| compound | case | method | remark | initial-state chemical shift of the O 1s binding energy from its mean in the defect-free film [eV] | ΔE<sub>B</sub>(O 1s, initial state) with respect to the same site in the defect-free cell [eV] |
|---|---|---|---|---|---|
| amorphous phase of In-Ga-Zn-O with 2:3:1 cation stoichiometry | O atom (bonded to 3 Ga; 2.25 Å from the defect) at interstitial H (charge -1; as H on metal; nearest metals Ga at 1.6 Å, Ga at 2.3 Å, Ga at 2.5 Å, Ga at 2.7 Å and Ga at 3.0 Å) | DFT (r2SCAN) | not checked against measurements; a learned potential made the glass; usually not the lowest form at this charge; without the cell's charged background, about 0.2 eV higher per unit of positive charge; with the core hole its sign may differ | 0.08 | -0.11 |
| amorphous phase of In-Ga-Zn-O with 10:1:1 cation stoichiometry | O atom (bonded to 3 In and 1 Zn; 2.88 Å from the defect) at interstitial H (charge -1; as H on metal; nearest metals In at 1.7 Å, Zn at 2.2 Å, Ga at 3.0 Å, In at 3.1 Å and In at 3.5 Å) | DFT (r2SCAN) | not checked against measurements; a learned potential made the glass; usually not the lowest form at this charge; includes a lasting rearrangement of the glass; without the cell's charged background, about 0.2 eV higher per unit of positive charge; with the core hole its sign may differ | 0.00 | -0.07 |
| amorphous In-Ga-O with In:Ga = 1:2 | O atom (bonded to 2 In and 1 Ga; 3.76 Å from the defect) (the higher in shift of 2 such) at interstitial H (charge +1; as a hydroxyl; nearest metals Ga at 2.2 Å, Ga at 2.4 Å, Ga at 2.5 Å, In at 2.9 Å and Ga at 3.3 Å) | DFT (r2SCAN) | not checked against measurements; a learned potential made the glass; without the cell's charged background, about 0.2 eV higher per unit of positive charge; with the core hole its sign may differ | -0.08 | 0.25 |
| amorphous phase of In-Ga-Zn-O with 3:2:1 cation stoichiometry | O atom (neighbours Zn at 1.86 Å (which has 4 O), In at 2.07 Å (5 O), In at 2.09 Å (5 O); 1.98 Å from the defect) at an O vacancy (charge +2; the missing O was bonded to 2 In, 1 Ga and 1 Zn; nearest metals In at 2.5 Å, Zn at 2.5 Å, In at 2.6 Å, Ga at 3.1 Å and Ga at 3.1 Å) | DFT (r2SCAN) | not checked against measurements; a learned potential made the glass; without the cell's charged background, about 0.2 eV higher per unit of positive charge; with the core hole its sign may differ | -0.23 | -0.56 |
| amorphous In-Zn-O with In:Zn = 2:1 | O atom (bonded to 3 In and 1 Zn; 2.66 Å from the defect) at interstitial H (charge +1; as a hydroxyl; nearest metals Zn at 2.3 Å, In at 2.6 Å, In at 2.7 Å, In at 2.7 Å and In at 2.8 Å) | DFT (r2SCAN) | not checked against measurements; a learned potential made the glass; the structure isn't a minimum in HSE06; without the cell's charged background, about 0.2 eV higher per unit of positive charge; with the core hole its sign may differ | 0.14 | -0.03 |
| amorphous Ga-Zn-O with Ga:Zn = 1:2 | O atom (bonded to 1 Ga and 3 Zn; 2.96 Å from the defect) at an O vacancy holding one H (charge +1; as H on metal; the missing O was bonded to 1 Ga and 2 Zn; nearest metals Ga at 1.7 Å, Zn at 2.0 Å, Zn at 2.1 Å, Ga at 3.0 Å and Zn at 3.4 Å) | DFT (r2SCAN) | not checked against measurements; a learned potential made the glass; without the cell's charged background, about 0.2 eV higher per unit of positive charge; with the core hole its sign may differ | 0.88 | 0.45 |
| amorphous In-Ga-O with In:Ga = 1:1 | O atom (bonded to 4 In; 3.97 Å from the defect) at interstitial H (charge -1; as H on metal; nearest metals In at 1.8 Å, Ga at 2.9 Å, Ga at 3.0 Å, Ga at 3.2 Å and Ga at 3.3 Å) | DFT (r2SCAN) | not checked against measurements; a learned potential made the glass; usually not the lowest form at this charge; without the cell's charged background, about 0.2 eV higher per unit of positive charge; with the core hole its sign may differ | 0.14 | 0.01 |
| amorphous In-Ga-O with In:Ga = 3:1 | O atom (bonded to 2 In and 1 Ga; to 3 In and 1 Ga without the defect; 3.94 Å from the defect) at interstitial H (charge -1; as H on metal; nearest metals In at 1.7 Å, In at 2.1 Å, In at 2.9 Å, Ga at 3.0 Å and In at 3.6 Å) | DFT (r2SCAN) | not checked against measurements; a learned potential made the glass; usually not the lowest form at this charge; includes a lasting rearrangement of the glass; without the cell's charged background, about 0.2 eV higher per unit of positive charge; with the core hole its sign may differ | 0.06 | 0.07 |
| amorphous In-Zn-O with In:Zn = 1:1 | O atom (bonded to 2 In and 2 Zn; 2.71 Å from the defect) at an O vacancy with one H 3.6 Å away (charge -1; as H on metal; the missing O was bonded to 1 In and 3 Zn; the metals nearest to the vacant site are In at 2.0 Å, Zn at 2.1 Å, In at 2.4 Å, In at 2.6 Å and Zn at 3.1 Å) | DFT (r2SCAN) | not checked against measurements; a learned potential made the glass; it may ionize in a larger cell; metals trap two of the electrons, and in HSE06 such forms are almost never as stable as charge +1; without the cell's charged background, about 0.2 eV higher per unit of positive charge; with the core hole its sign may differ | 0.05 | -0.08 |
| amorphous In-Zn-O with In:Zn = 1:2 | O atom (bonded to 1 In and 3 Zn; 2.54 Å from the defect) at an O vacancy holding one H (charge -1; as H on metal; the missing O was bonded to 2 In and 2 Zn; nearest metals Zn at 1.9 Å, In at 1.9 Å, Zn at 2.4 Å, In at 2.6 Å and Zn at 3.0 Å) | DFT (r2SCAN) | not checked against measurements; a learned potential made the glass; it may ionize in a larger cell; metals trap two of the electrons, and in HSE06 such forms are almost never as stable as charge +1; without the cell's charged background, about 0.2 eV higher per unit of positive charge; with the core hole its sign may differ | -0.45 | -0.29 |
| amorphous phase of In-Ga-Zn-O with 5:1:3 cation stoichiometry | O atom (bonded to 2 In and 2 Zn; 3.81 Å from the defect) at an O vacancy (charge +2; the missing O was bonded to 2 In and 2 Zn; nearest metals Zn at 1.8 Å, Zn at 2.0 Å, In at 2.4 Å, In at 2.4 Å and Ga at 3.1 Å) | DFT (r2SCAN) | not checked against measurements; a learned potential made the glass; includes a lasting rearrangement of the glass; without the cell's charged background, about 0.2 eV higher per unit of positive charge; with the core hole its sign may differ | -0.23 | -0.06 |
| amorphous Ga-Zn oxide (Ga:Zn = 2:1) | O atom (bonded to 2 Ga and 1 Zn; 2.95 Å from the defect) at an O vacancy (charge 0; the missing O was bonded to 3 Ga; nearest metals Ga at 1.4 Å, Ga at 2.2 Å, Ga at 2.8 Å, Zn at 3.3 Å and Ga at 3.3 Å) | DFT (r2SCAN) | not checked against measurements; a learned potential made the glass; with the core hole its sign may differ | 0.01 | -0.21 |
| amorphous In-Ga-O with In:Ga = 1:5 | O atom (bonded to 1 In and 2 Ga; 3.85 Å from the defect) at interstitial H (charge +1; as a hydroxyl; nearest metals Ga at 2.3 Å, Ga at 2.5 Å, In at 2.5 Å, Ga at 2.6 Å and Ga at 3.0 Å) | DFT (r2SCAN) | not checked against measurements; a learned potential made the glass; without the cell's charged background, about 0.2 eV higher per unit of positive charge; with the core hole its sign may differ | -0.45 | 0.01 |
| amorphous In-Ga-O with In:Ga = 2:1 | O atom (bonded to 3 In and 1 Ga; 3.24 Å from the defect) at an O vacancy holding one H (charge +1; as H on metal; the missing O was bonded to 2 In and 2 Ga; nearest metals Ga at 1.8 Å, In at 2.2 Å, Ga at 2.3 Å, In at 2.4 Å and Ga at 3.4 Å) | DFT (r2SCAN) | not checked against measurements; a learned potential made the glass; the structure isn't a minimum in HSE06; without the cell's charged background, about 0.2 eV higher per unit of positive charge; with the core hole its sign may differ | 0.10 | 0.13 |
| amorphous Ga-Zn-O with Ga:Zn = 5:1 | O atom (bonded to 3 Ga; 3.27 Å from the defect) at an O vacancy holding one H (charge -1; as H on metal; the missing O was bonded to 2 Ga and 2 Zn; nearest metals Zn at 1.6 Å, Ga at 1.8 Å, Ga at 2.1 Å, Zn at 2.2 Å and Ga at 3.2 Å) | DFT (r2SCAN) | not checked against measurements; a learned potential made the glass; metals trap two of the electrons; without the cell's charged background, about 0.2 eV higher per unit of positive charge; with the core hole its sign may differ | -0.45 | -0.24 |
| amorphous Ga-Zn-O with Ga:Zn = 1:1 | O atom (bonded to 1 Ga and 2 Zn; 2.97 Å from the defect) at an O vacancy holding one H (charge -1; as H on metal; the missing O was bonded to 2 Ga and 1 Zn; nearest metals Ga at 1.4 Å, Ga at 2.0 Å, Zn at 2.0 Å, Ga at 3.3 Å and Ga at 3.5 Å) | DFT (r2SCAN) | not checked against measurements; a learned potential made the glass; metals trap two of the electrons; includes a lasting rearrangement of the glass; without the cell's charged background, about 0.2 eV higher per unit of positive charge; with the core hole its sign may differ | -0.33 | 0.03 |